* a Σ5(310) grain boundary in Cu with C in hole 1 and C in hole 3: PET-MAD (a learned potential, grain ang: 18, relaxed ang: 13) segregation energy per defect -0.283 eV, GB energy 0.498 J m⁻², grain boundary excess volume 0.694 Å
* a Σ7(123) grain boundary in Cu with S in hole 2: PET-MAD (a learned potential) segregation energy per defect -0.665 eV, GB energy 0.478 J m⁻², grain boundary excess volume 0.867 Å